Simulation summary

Calculations on the removal of one surface atom as H2O(g) on monoclinic HfO2(-111) bearing 2.3 terminal and 2.3 bridging OH groups per nm², after uptake of 1.5 HCl per nm² (periodic surface cell, 1.31 nm² in area) with r²SCAN+rVV10 (remark: not checked against measurements; an upper bound) yield a lowest removal energy found among the sites, with any ligands supplied by the surface of 1.40 eV.
Calculations on the removal of one surface atom as SiCl2(g) on Si(110):H, one H on each top Si atom, after substituting Cl for 9.6 H per nm² (periodic surface cell, 1.25 nm² in area) with HSE06//r²SCAN+rVV10 (remark: not checked against measurements; an upper bound) yield a lowest removal energy found among the sites, with any ligands supplied by the surface of 2.72 eV.
Calculations on the removal of one surface atom as CuO(g) on O-adsorbed Cu(111) (θ = 13.7 O/nm², initially adsorbate-free surface) (periodic surface cell, 0.66 nm² in area) with RPBE//r²SCAN+rVV10 (remark: not checked against measurements; a rebuilt layer, which a real surface needn't reach; an upper bound; r2SCAN+rVV10's magnetism here may be an artefact) yield a lowest removal energy found among the sites, with any ligands supplied by the surface of 3.80 eV.
Calculations on the removal of one surface atom as AlBr3(g) on Br adsorbed on clean NiAl(110), coverage 4.3 nm⁻² (periodic surface cell, 0.92 nm² in area) with r²SCAN+rVV10 (remark: not checked against measurements; an upper bound) yield a lowest removal energy found among the sites, with any ligands supplied by the surface of 3.87 eV.
With RPBE//r²SCAN+rVV10, we obtain for the removal of one surface atom as SiCl4(g) on initially clean, siloxane-capped alpha-quartz SiO2(0001) after adsorption of 7.0 × 10¹⁴ HCl molecules/cm² (periodic surface cell, 1.44 nm² in area) (remark: not checked against measurements; a rebuilt layer, which a real surface needn't reach; an upper bound) a lowest removal energy found among the sites, with any ligands supplied by the surface of 1.64 eV.
With r²SCAN+rVV10, we obtain for the removal of one surface atom as AlCl2(g) on Cl-adsorbed Al(100) (θ = 18.9 Cl/nm², initially adsorbate-free surface) (periodic surface cell, 1.27 nm² in area) (remark: not checked against measurements; a rebuilt layer, which a real surface needn't reach; an upper bound) a lowest removal energy found among the sites, with any ligands supplied by the surface of 1.65 eV.
With rev-vdW-DF2//r²SCAN+rVV10, we obtain for the removal of one surface atom as TiCl4(g) on a-TiO2(101) (a = anatase), initially bare, with 2.6 O per nm² each replaced by 2 Cl (periodic surface cell, 1.16 nm² in area) (remark: not checked against measurements; an upper bound) a lowest removal energy found among the sites, with any ligands supplied by the surface of 5.36 eV.
With r²SCAN+rVV10, we obtain for the removal of one surface atom as AlCl3(g) on initially bare α-Al2O3(0001), after replacing 5.1 O per nm² by 2 Cl each (1.37 nm² cell) (remark: not checked against measurements; a rebuilt layer, which a real surface needn't reach; an upper bound) a lowest removal energy found among the sites, with any ligands supplied by the surface of 1.38 eV.
With r²SCAN+rVV10, we obtain for the removal of one surface atom as ZnBr2(g) on amorphous InGaZnO4 with 6.0 oxygen atoms per nm² of its clean surface exchanged for bromine at 2 Br per O (periodic surface cell, 1.16 nm² in area) (remark: not checked against measurements; a rebuilt layer, which a real surface needn't reach; an upper bound; one patch of a glass that a learned potential made) a lowest removal energy found among the sites, with any ligands supplied by the surface of 2.92 eV.
With r²SCAN+rVV10, we obtain for the removal of one surface atom as GeI4(g) on Ge(111), with one H on each top Ge atom, after replacing 4.8 H per nm² by I (1.25 nm² cell) (remark: not checked against measurements; an upper bound) a lowest removal energy found among the sites, with any ligands supplied by the surface of 5.78 eV.
With r²SCAN+rVV10, we obtain for the removal of one surface atom as SiBr(g) on Si0.5Ge0.5(100)-(2×1), with one H on each dimer atom, after replacing 6.5 H per nm² by Br (periodic surface cell, 1.23 nm² in area) (remark: not checked against measurements; an upper bound; one random arrangement of the alloy) a lowest removal energy found among the sites, with any ligands supplied by the surface of 5.53 eV.
With RPBE//r²SCAN+rVV10, we obtain for the removal of one surface atom as InF(g) on F adsorbed on clean InP(110), coverage 1.4 nm⁻² (periodic surface cell, 1.47 nm² in area) (remark: not checked against measurements; an upper bound) a lowest removal energy found among the sites, with any ligands supplied by the surface of 1.49 eV.